Q: What does rev-vdW-DF2 give for W2S3Se [Cm] (under biaxial strain of -1.2% in the (100) plane) (remark: doubtful)?
A: The electron effective mass is 0.50 m₀.

Task: estimate the HLE16 result for Ge4H8N2S2 [C2/c].
Answer: electron effective mass 0.71 m₀

Task: estimate the rev-vdW-DF2 result for KSbBr4 [C2/m] (remark: doubtful).
Answer: electron effective mass 0.70 m₀

Task: estimate the PBEsol+D3 result for C9H5N [P-1] (at 2 gigapascals) (remark: doubtful).
Answer: electron effective mass 2.81 m₀

Q: What does LDA give for GaBN2 [P-4m2] (uniaxially strained by +1% along [110]) (remark: doubtful: the result may have an error that comes from the set-up or the analysis)?
A: The electron effective mass is 0.46 m₀.

Task: estimate the HISS result for CsMnBr3 [P63/mmc] (-1% biaxial strain in the (0001) plane) (remark: not the ground state).
Answer: electron effective mass 0.98 m₀

Q: What does HLE17 give for GaSiO3 [P-31m]?
A: The electron effective mass is 0.42 m₀.

Q: What does MS1 give for Cu4Mg2SiGeS8 [Amm2]?
A: The electron effective mass is 0.32 m₀.